DFT results

When In/AlGaSb2(001) is calculated with r2SCAN with HSE06 band edges (remark: this method failed a lab check: a barrier's change between two contacts on one III–V crystal; this method failed a lab check: a barrier's change between two nitrides or other such compounds on Si or Ge), the Schottky barrier Φn is 0.636 eV and the Schottky barrier Φp is 0.212 eV. When CdPSe3/WSeTe bilayer is calculated with r2SCAN+rVV10 with HSE06 band edges (remark: this method failed a lab check: barrier for holes), the valence band offset of WSeTe with respect to CdPSe3 is 1.57 eV.